Computed values

Al₅P₂Sb₂As (#1) / vdW-DF-C09 / mixing energy relative to Al₅P₂As₃ and Al₅P₂Sb₃ in the C2 structure 7.797 meV atom⁻¹
Cu3Ge (Pm-3m) / PBEsol / near-Fermi-level density of states (DOS, window half-width ≈ 0.2 eV) 0.317 states/eV per atom / ⟨vF⟩ 9.692 10⁵ m/s / VRH shear modulus G 50.89 GPa / VRH Young's modulus 137.4 GPa / second-order elastic constant C11 203.8 GPa / second-order elastic constant C12 126.5 GPa
Hf₂N₂Se (#71) / LDA / static k value 26
NaCd2AlS4 (I-42m) / MACE-MPA-0 (machine-learned potential) / minimum optical phonon frequency ω_min at the Γ point (imaginary modes negative) 52.93 cm⁻¹